CoNiCu (space group I4mm) by PBEsol => magnetization M 0.72 Bohr magnetons per atom